According to LDA, the (100) surface of Ti2BC [P21/m] (13.1 Å film) (remark: doubtful: it includes the strain energy of another functional's geometry) has a surface energy per unit area of 2.01 J/m². According to HSE06@PBE, In1 S1 [R3m] has a computed band gap of 1.28 eV. Experiment gives In1 S1 (orthorhombic, Pnnm) a band gap of 1.9 eV.